First-principles data

Pd2CuAgBr12 in C2/m
functional: rev-vdW-DF2
energy of formation: -0.46 eV per atom